ωB97M-V//ωB97X-D3(BJ) gives the gas-phase ion-pair formation e⁻ + Zr(MeCp)(OMe) → Zr(OMe)⁺ + MeCp⁻ + e⁻ (remark: not checked against measurements) a thermochemical threshold at 0 K of 8.75 eV.
PBE0-D3(BJ)//ωB97X-D3(BJ) predicts that the gas-phase dissociative ionization e⁻ + CuCp(NCMe) → Cu(NCMe)⁺ + Cp + 2 e⁻ (NCMe: acetonitrile) (remark: not checked against measurements) has a thermochemical threshold at 0 K of 8.90 eV.
ωB97M-V//ωB97X-D3(BJ) predicts that the gas-phase dissociative electron attachment e⁻ + AlH(OEt) → AlH + OEt⁻ (remark: not checked against measurements) has a thermochemical threshold at 0 K of 1.67 eV.
ωB97M-V//ωB97X-D3(BJ) predicts that ion-pair production in the gas phase (e + SiH2Br → SiHBr⁺ + H⁻ + e) (remark: not checked against measurements) has a thermochemical threshold at 0 K of 10.62 eV.
ωB97M-V//ωB97X-D3(BJ) gives the gas-phase dissociative ionization e⁻ + SnMe2Br2 → SnMeBr2 + CH3⁺ + 2 e⁻ (remark: not checked against measurements) a thermochemical threshold at 0 K of 12.60 eV.
PBE0-D3(BJ)//ωB97X-D3(BJ) predicts that the gas-phase dissociative ionization e⁻ + CH2SiMe3 → CH3Si(CH2)CH3 + CH3⁺ + 2 e⁻ (parent molecule: trimethylsilylmethyl radical) (remark: not checked against measurements) has a thermochemical threshold at 0 K of 12.35 eV.
PBE0-D3(BJ)//ωB97X-D3(BJ) predicts that the gas-phase dissociative ionization e⁻ + AsCl2Br → AsClBr + Cl⁺ + 2 e⁻ (remark: not checked against measurements) has a thermochemical threshold at 0 K of 16.10 eV.
B2GP-PLYP-D3(BJ)//ωB97X-D3(BJ) predicts that the gas-phase dissociative ionization e⁻ + GaMe2(OPh) → GaMe2 + OPh⁺ + 2 e⁻ (remark: not checked against measurements) has a thermochemical threshold at 0 K of 12.12 eV.
CCSD(T)//ωB97X-D3(BJ) predicts that the reaction CdBr2(g) + e⁻ → CdBr(g) + Br⁻(g) (remark: not checked against measurements) has a thermochemical threshold at 0 K of 0.13 eV.
ωB97M-V//ωB97X-D3(BJ) predicts that the gas-phase dissociative ionization e⁻ + NMe3 → NMe2⁺ + CH3 + 2 e⁻ (parent molecule: trimethylamine) (remark: a ground state's spin is unsure; the ion is taken intact, though it has a lower isomer) has a thermochemical threshold at 0 K of 12.10 eV.
B2GP-PLYP-D3(BJ)//ωB97X-D3(BJ) predicts that the gas-phase dissociative electron attachment e⁻ + YHCl2 → YCl2 + H⁻ (remark: not checked against measurements) has a thermochemical threshold at 0 K of 2.34 eV.
r2SCAN-D4//ωB97X-D3(BJ) predicts that the gas-phase ion-pair formation e⁻ + SiHMe → SiH⁺ + CH3⁻ + e⁻ (remark: not checked against measurements) has a thermochemical threshold at 0 K of 11.24 eV.